Calculations on the hydrogen interstitial neighboring the vacancy in diamond (C) (charge 0, spin 3/2, about C3v symmetry, nucleus: C with 4 C at 1.54 Å, 2.52 Å from the atom with the most spin, mean of 3 alike, the higher in isotropic coupling's size of 2 such) with r2SCAN on HSE06 geometries (remark: a state with opposed spins is lower; not HSE06's ground state) yield an atomic spin population (Voronoi partitioning) of 0.015 electrons.
With r2SCAN-D4//ωB97X-D3(BJ), we obtain for the prereaction complex for the ligand exchange In(CH₃)₃(g) + Al(CH₃)₂Cl(g) → In(CH₃)₂Cl(g) + Al(CH₃)₃(g) (singlet spin state) (remark: not checked against measurements) an enthalpy minus the summed enthalpies of the isolated reactants, all at 298 K of -72.4 kJ mol⁻¹.
With HSE06 on r2SCAN geometries, we obtain for a Zn atom (bonded to 4 O; 3.51 Å from the defect) at interstitial H (charge -1; as H on metal; nearest metals Ga at 1.5 Å, Zn at 2.5 Å, In at 2.5 Å, Ga at 3.0 Å and Zn at 3.4 Å) in non-crystalline In–Ga–Zn oxide with [In]:[Ga]:[Zn] = 1:3:2 (remark: such values missed their lab check; a learned potential made the glass; usually not the lowest form at this charge) a ⁶⁷Zn quadrupole coupling C_Q (eQV_zz/h) of 24.2 MHz.
Calculations on the gas-phase reaction ZnMe(hmds) → ZnMe + hmds (hmds: bis(trimethylsilyl)amido) with a collision-limit estimate on r2SCAN-D4//PBE0-D3(BJ) (remark: not checked against measurements) yield an upper-limit estimate of log10(k∞ / s⁻¹) at T = 200 °C of -22.1, an upper-limit estimate of log10(k∞ / s⁻¹) at T = 300 °C of -14.9 and an upper-limit estimate of log10(k∞ / s⁻¹) at T = 400 °C of -9.8.
Calculations on an O vacancy near the interface of amorphous Al2O3 on amorphous InGaZn4O7 (6.7 Å into the amorphous InGaZn4O7 from interface 2, at a site bonded to 1 Ga + 1 In + 1 Zn) with TASK (remark: one site in one model; a metastable level in HSE06; not converged with the cell's size; a lower structure may be missing; the same calculation in HSE06 missed its lab check) yield a thermodynamic transition level ε(+2/+1) relative to the valence band maximum of amorphous InGaZn₄O₇ of 1.25 eV.
Calculations on F in place of one Si atom 0.3 Å below the Si-terminated C49-TiSi2(021) surface (axes a < c < b, F relaxes off the site) with BEEF-vdW on rescaled rev-vdW-DF2 geometries (remark: the same calculation in rev-vdW-DF2 missed its lab check on pure metals; the real surface would probably be partly covered by its own adatoms) yield an E_sub (F from HF(g) − ½H₂(g), Si to Si(s)) of -0.98 eV and an energy of segregation from the corresponding site 5.1 Å deep to this site (negative if favorable) of -3.23 eV.
Calculations on In on Ga's site in α-Ga2O3 [R-3c] (neutral, 1e20 defects/cm³, averaged over directions) with HSE06 (partly with r2SCAN force constants) + T-matrix and Boltzmann transport (remark: the same calculation in r2SCAN missed its lab check) yield a 200 K lattice thermal conductivity of 23.2 W/(m·K), a 400 K lattice thermal conductivity of 10.2 W/(m·K) and a 600 K lattice thermal conductivity of 6.76 W/(m·K).
With RPBE, we obtain for Sm-type Li (remark: not checked against measurements) a G/A (ballistic) across (0001) of 0.783 ×10¹⁵ S/m², a G/A (ballistic) across (101̄0) of 0.759 ×10¹⁵ S/m², a G/A (ballistic) across (112̄0) of 0.782 ×10¹⁵ S/m², a G/A (ballistic) across (101̄1) of 0.759 ×10¹⁵ S/m² and a direction-averaged specific Sharvin conductance of 0.763 ×10¹⁵ S/m².
Calculations on the gas-phase EI fragmentation pathway FCO + e⁻ → CF + O⁺ + 2e⁻ with ωB97M-V//ωB97X-D3(BJ) (remark: not checked against measurements) yield a thermochemical onset at 0 K of 20.64 eV.
Calculations on Tc on Si's site in zinc-blende SiGe [F-43m] (an ordered alloy, net spin 1 μB at charge 0 and 0 μB at charge -1) with DD-r2SCAN (remark: such values missed their lab check) yield a reorganization energy in charge state 0, from the optimized geometry of charge state -1 of 0.05 eV, a Huang–Rhys factor S for relaxation in charge state 0 from the geometry of charge state -1 of 2.1, a ħΩ (charge 0, 0/-1 configuration coordinate) of 25 meV, a reorganization energy in charge state -1, from the optimized geometry of charge state 0 of 0.06 eV, a Huang–Rhys factor S for relaxation in charge state -1 from the geometry of charge state 0 of 2.1 and a ħΩ (charge -1, 0/-1 configuration coordinate) of 26 meV.
With DD-PBE0 on HSE06 geometries, we obtain for an oxygen-site vacancy neighboring a copper dopant on a zinc site in wurtzite ZnO [P6₃mc, hexagonal] (charge +2, spin 1/2, about Cs symmetry, nucleus: Zn with 4 O at 1.96 to 2.02 Å, 3.09 Å from the atom with the most spin, mean of 2 alike) (remark: the isotropic part lacks core polarization) an a_iso(⁶⁷Zn) of -1.94 MHz and an axial hyperfine parameter b(⁶⁷Zn) (where A∥ = a + 2b) of -0.24 MHz.
With rev-vdW-DF2//r2SCAN+rVV10, we obtain for the etch step (*N)2(*NH)Si(NH2) + HF(g) → (*N)2(*NH)SiF + NH3(g) (HF replacing NH2) on β-Si₃N₄(0001) terminated with 6.0 NH₂/nm² and 6.0 NH/nm² (A = 1.50 nm² per surface cell) (remark: not checked against measurements) an energy of adsorption before the reaction step (negative if bound) of -0.73 eV, an energy change of reaction, separated reactants to products after desorption of -0.94 eV, a final-state energy before desorption, relative to the separated reactants of -1.22 eV and an energy of the desorbed gaseous product relative to its adsorbed state of 0.28 eV.
Calculations on cubic rocksalt (B1) Al₀.₆₇Sc₀.₃₃N with 16.7% indium substitution on the cation sublattice (no applied stress, one SQS realization with cell contents Al₂₄Sc₁₆In₈N₄₈) with PBEsol (remark: not checked against measurements) yield a lattice parameter a of 4.320 Å.
Calculations on t-phase HfO₂ (space group P42/nmc) (+1% biaxial strain relative to the polar phase's (111) plane, lowest-energy orientation for this phase) with LDA (remark: the same calculation in r2SCAN+rVV10 missed its lab check; functionals disagree widely) yield a direction-averaged clamped-strain static permittivity of 64.6, a static ε^S33 in the film frame, fourfold axis at ~55° to the film normal of 44.7, a lowest principal low-frequency permittivity at constant strain, electronic plus ionic of 17.7, a second-largest principal static permittivity at constant strain of 63.9 and a largest eigenvalue of the static dielectric tensor at fixed strain of 112.1.
Calculations on the gas-phase reaction Al(CH3CH(CH3)O)(CH3)2 + SiH(OSiH3)3 → Al(Si(OSiH3)3)(CH3)2 + CH3CH(CH3)OH (second reactant: a molecular model of a hydride; surface modeled: silica) with r2SCAN-D4//ωB97X-D3(BJ) (remark: not checked against measurements; another of the model's groups binds in the highest saddle, which may lie too low) yield a H(TS) − ΣH(isolated starting reactants) at 298 K for step 2 of 2 on the singlet path of 110.8 kJ mol⁻¹.
With r2SCAN+rVV10, we obtain for HfCl4 adsorbed on AlN(0001), with three F for every four top Al atoms (coverage 1.00 per nm², intact) (remark: not checked against measurements; the slab has an unscreened polarization field; a bond of the surface opens) an Ead (negative values indicate attraction to the surface) of -3.41 eV.
With r2SCAN+rVV10, we obtain for w-ZnO containing uncompensated V_O at 4.17% of the O sites (σ = 0, Zn₄₈O₄₆ cell, uniform +P → layered hexagonal → −P switching) (remark: not checked against measurements) a barrier height for polarization switching of 120.7 meV per formula unit, a relative energy of the reversed state (initial state = 0, dopants not redistributed) of -0.1 meV per formula unit and a spontaneous polarisation along c, taken as half the switched charge of 86.1 μC/cm2.
With harmonic transition-state theory on rev-vdW-DF2, we obtain for the elementary step *CO → *C + *O on Mo(110) in the presence of 7.1 preadsorbed CO per nm² (lateral cell area: 1.12 nm²) (remark: this method missed its lab check on clean surfaces' barriers; the layer rearranges into a higher form than its reference, and a lower one may exist; the barrier may be too high, as the path starts above the reactants' lowest state) a log10(k_rev/s⁻¹) at 300 °C, per site at unit coverages of -11.3.
Calculations on the second intermediate in the aqueous cleavage of the B-O bond of B(OH)F-OSi(OH)3 (a cluster model of borosilicate glass) by H3PO4 (3 further explicit waters, etchant at 1 mol/L, associative path; at this point: adduct) with B3LYP-D4/C-PCM yield a B(central)–O(leaving) bond length of 1.609 Å.
Calculations on the reaction Mo(MeCp)(CO)2(NO) → Mo(MeCp)(CO)(NO)* + CO (Mo(MeCp)(CO)2(NO) = dicarbonyl(methylcyclopentadienyl)(nitrosyl)molybdenum) at a full inhibitor layer of (dimethylamino)trimethylsilane (bound by SiMe3(NMe2) + H* → SiC3H9* + C2H7N; 2.7 per nm²), less one molecule per cell, on amorphous Al₂O₃ film surface with an areal OH density of 7.2/nm² (10 Pa gas pressure, 1.11 nm² cell) with transition-state theory on r2SCAN+rVV10 (remark: not checked against measurements; from a constrained structure, not a true saddle; one patch of a glass that a learned potential made; the slab has a lower form; the true top may be higher; with estimated vibrations) yield a log10 of the net rate per site in s⁻¹ at 150 °C, ignoring competing reactions of -2.3, a log10 of the net rate per site in s⁻¹ at 250 °C, ignoring competing reactions of -2.3 and a log10 of the net rate per site in s⁻¹ at 350 °C, ignoring competing reactions of -2.4.
With B2GP-PLYP-D3(BJ)//ωB97X-D3(BJ), we obtain for the gas-phase ion-pair formation e⁻ + HfCp(OH) → Hf(OH)⁺ + Cp⁻ + e⁻ (remark: not checked against measurements) a thermochemical onset at 0 K of 9.02 eV.
Calculations on an O atom (bonded to 1 In, 1 Ga and 2 Zn at 1.84 to 2.34 Å) in amorphous In-Ga-Zn oxide (In:Ga:Zn = 1:3:6) (defect-free, quenched sample 1) with HSE06 on r2SCAN geometries (remark: such values missed their lab check; a learned potential made the glass) yield a C_Q(¹⁷O) of -3.51 MHz.
With transition-state theory on r2SCAN+rVV10, we obtain for the reaction Si-H + NH3 → Si-NH2 + H2 of one molecule with one Si-H bond in a-SiN:H with 20 at.% H (Si₄₄N₆₂H₂₆ model) (one 1.48 Å bond taken as typical, bond lengths at the attacked Si: 1.48 Å to H and 1.73, 1.74, 1.81 Å to N, outgoing H attached to 1 Si) (remark: not checked against measurements; the glass is a bond-switching model; may be several orders of magnitude too high; includes a lasting rearrangement of the glass; no tunnelling or back reaction) a common logarithm of the rate per bond in s⁻¹ at sorption equilibrium with 1 bar of gas at 25 °C of -25.1.
Calculations on a calcium dopant on a gallium site in wurtzite GaN (total magnetic moment 1 μB for q = 0 and 0 μB for q = -1) with HSE06 (remark: from an extrapolated curve; such values missed their lab check) yield a reorganization energy in charge state 0, from the optimized geometry of charge state -1 of 0.48 eV and a Huang–Rhys factor S for relaxation in charge state 0 from the geometry of charge state -1 of 13.
Calculations on the etch step (*Ge)3GeH + HF(g) + H2O(g) → (*Ge)2GeHF + *GeH + H2O(g) (HF breaking the Ge-Ge back bond, with H2O as the proton's relay) on Ge(111) with a single hydrogen atom chemisorbed on each first-layer germanium atom (1.25 nm² slab model) with HSE06-D3(BJ)//r2SCAN+rVV10 (remark: not checked against measurements) yield a co-adsorption energy of the two reactant molecules (negative if bound) of -0.64 eV, a ΣE(isolated products) − ΣE(isolated reactants) of 0.73 eV, an adsorbed product complex energy with respect to the isolated reactants of 0.45 eV and an energy required to desorb the volatile reaction product of 0.28 eV.
Calculations on an O atom (bonded to 2 In and 1 Ga; 3.36 Å from the defect) at an O vacancy (charge 0; the missing O was bonded to 1 In, 1 Ga and 1 Zn; nearest metals Ga at 1.6 Å, Zn at 1.6 Å, In at 2.0 Å, In at 3.5 Å and Ga at 3.6 Å) in non-crystalline In–Ga–Zn oxide with [In]:[Ga]:[Zn] = 2:1:2 with LAK on r2SCAN geometries (remark: such values missed their lab check; a learned potential made the glass) yield a C_Q(¹⁷O) of 4.91 MHz.
Calculations on the gas-phase dissociative ionization e⁻ + TaMeCl2 → TaMeCl + Cl⁺ + 2 e⁻ with PBE0-D3(BJ)//ωB97X-D3(BJ) (remark: not checked against measurements; a ground state's spin is unsure) yield a thermochemical onset at 0 K of 18.05 eV.
Calculations on a Ga atom (bonded to 4 O; 2.95 Å from the defect) at interstitial H (charge -1; as a hydroxyl; nearest metals Zn at 2.5 Å, In at 2.7 Å, Ga at 2.9 Å, In at 3.0 Å and In at 3.0 Å) in a-InGaZnO₄ model prepared by cooling at 270 K/ps with r²SCAN (remark: such values missed their lab check; a learned potential made the glass; it may ionize in a larger cell; metals trap two of the electrons, and in HSE06 such forms are almost never as stable as charge +1) yield a C_Q(⁷¹Ga) of 18.4 MHz and an asymmetry parameter of the nuclear quadrupole interaction of 0.42.
Calculations on the reaction Si-O + NH3 → Si-NH2 + H-O of one molecule with one Si-O bond in fluorosilicate glass (SiOF) with 7 atomic percent fluorine (model composition Si₃₆F₈O₆₈) (representative scissile bond of 1.62 Å, attacked Si center 4-fold coordinated by O, departing O 2-fold by Si with a bond angle of 142°) with r2SCAN+rVV10 (remark: not checked against measurements; the glass is a bond-switching model; other bonds change too) yield an insertion energy of the intact molecule from the gas phase to a site beside the bond in the empty glass of -0.31 eV.
Calculations on a 4-layer stack of MoSe2 in AbA BaB AcA CaC stacking (sites lettered from the bottom, anions in capitals) with rev-vdW-DF2 with spin-orbit coupling (remark: not checked against measurements) yield an avg. ESP at layer 2 atoms minus avg. ESP at layer 1 atoms (bottom-up numbering) of 9.0 mV, an avg. ESP at layer 3 atoms minus avg. ESP at layer 2 atoms (bottom-up numbering) of -52.3 mV and an avg. ESP at layer 4 atoms minus avg. ESP at layer 3 atoms (bottom-up numbering) of -11.4 mV.
With LAK on r2SCAN geometries, we obtain for a Zn atom (neighbours O at 1.97, 2.00 and 2.00 Å; H at 1.76 Å; nearest metal In at 3.08 Å; 1.76 Å from the defect) at an O vacancy holding two H (charge +2; as one H on metal and a hydroxyl; the missing O was bonded to 1 In and 3 Zn; nearest metals In at 2.0 Å, Zn at 2.1 Å, Zn at 2.3 Å, Zn at 2.8 Å and Zn at 3.1 Å) in non-crystalline In–Ga–Zn oxide with [In]:[Ga]:[Zn] = 3:1:1 (remark: such values missed their lab check; a learned potential made the glass) a ⁶⁷Zn quadrupole coupling C_Q (eQV_zz/h) of 20.2 MHz and an asymmetry parameter of the nuclear quadrupole interaction of 0.48.
Calculations on the gas-phase reaction S(OMe)2 → S(OMe) + OMe with ωB97M-V//PBE0-D3(BJ) (remark: not checked against measurements) yield a bond dissociation enthalpy, ΔH_298 of 264.2 kJ mol⁻¹, a ΔrG (298 K, 1 bar) of 213 kJ mol⁻¹, a ΔrG (500 K, 1 bar) of 177 kJ mol⁻¹ and a ΔrG (700 K, 1 bar) of 142 kJ mol⁻¹.